r²SCAN run on Rh2Pt (I4/mmm), neutral Rh vacancy, 27-atom cell, Pt-rich finished: defect formation energy = 1.37 eV
r²SCAN run on AlInAsSb (#31), neutral As vacancy (V_{As}), 32-atom host supercell, chemical potentials taken from the elemental phases finished: defect formation energy = 3.18 eV
MEAM (force field) run on hcp Rh (P63/mmc), neutral Rh vacancy, 36-atom cell, from the pure elements finished: defect formation energy = 2.63 eV [experiment: Rh (Fm-3m): vacancy formation energy 1.71 eV]
WC run on Zn3Ti2Hf (#123), neutral Zn vacancy (V_{Zn}) (next to 8 Ti and 6 Zn), 24-atom host supercell, chemical potentials taken from the elemental phases (remark: doubtful: it includes the strain energy of another functional's geometry) finished: defect formation energy = 2.15 eV